Computed values

With DFT-r2SCAN, we obtain for a Sn substitutional on vanadium (Sn(V)) in Sc2VAlO6 (R3, No. 146) (1 out of 4) a substitutional energy of 3.32 eV.
Calculations on an In substitutional on Bi (In(Bi)) (next to 8 Bi and 4 Ca) in CaLaBi6 (P4/mmm, No. 123) (1 out of 24) with r2SCAN+SOC (remark: doubtful) yield a substitutional energy of -0.17 eV.
Calculations on Se substituting for Ge (site 1 of 2) in Ge (P43212) (1 in 48) with MACE-MPA-0 (machine-learned potential) yield a substitutional energy of -0.29 eV.
With optB88-vdW, we obtain for a Li substitutional on Hg (Li(Hg)) (site 3 of 3) in Cd2Hg3Zn2Te7 (P1, No. 1) (1 out of 6) (remark: doubtful: it includes the strain energy of another functional's geometry) a substitutional energy of -1.19 eV.
Calculations on a Cl substitutional on N (Cl(N)) (site 1 of 2) in γ-Nb4N3 (I4/mmm, No. 139) (1 out of 15) with DFT-r2SCAN yield a substitutional energy of 3.93 eV.
Calculations on a Sb substitutional on As (Sb(As)) in IrAs3 (Im-3, No. 204) (1 out of 24) with SCAN+rVV10 (remark: doubtful: it includes the strain energy of another functional's geometry) yield a substitutional energy of 0.53 eV.
With MACE-MPA-0 (machine-learned potential), we obtain for an O substitutional on N (O(N)) in Ta4Al2CN (P-3m1, No. 164) (1 out of 4) a substitutional energy of -0.74 eV.
Calculations on an O substitutional on N (O(N)) (site 2 of 3) in Hf4Zr2CN5 (C2/m, No. 12) (1 out of 15) with DFT-r2SCAN yield a substitutional energy of -1.31 eV.
Calculations on a Ca substitutional on In (Ca(In)) in B1 InP (1 out of 16) with DFT (LDA) (remark: doubtful: it includes the strain energy of another functional's geometry) yield a substitutional energy of -1.86 eV.
With DFT-PBEsol, we obtain for a Pb substitutional on Si (Pb(Si)) in TiSi2 (P3212, No. 153) (1 out of 18) a substitutional energy of 2.47 eV.
Calculations on a Pd substitutional on Co (Pd(Co)) in TaCoAl5 (P4/mmm, No. 123) (1 out of 4) with DFT-r2SCAN yield a substitutional energy of -0.25 eV.
With DFT-r2SCAN, we obtain for Cl substituting for Te in ScPd5Te (P4/mmm) (1 in 4) a substitutional energy of 0.99 eV.
With DFT-HSE06, we obtain for Te substituting for As (site 3 of 4) in In6GaAs7 (P1) (1 in 14) (remark: doubtful: it includes the strain energy of another functional's geometry) a substitutional energy of 0.69 eV.
Calculations on a Sc substitutional on Ba (Sc(Ba)) (site 3 of 3) in hexagonal perovskite Ba5Nb4O15 (1 out of 5) with r2SCAN+D3(BJ)-ATM yield a substitutional energy of 0.77 eV.
Calculations on an Ag substitutional on Au (Ag(Au)) (next to 2 Au, 3 In and 4 Sb) in Au4In3Sb (Pmm2, No. 25) (1 out of 16) with DFT-PBEsol yield a substitutional energy of 0.32 eV.
Calculations on La substituting for Hf in Hf4Co7Ge6 (Im-3m) (1 in 8) with DFT-r2SCAN yield a substitutional energy of 1.47 eV.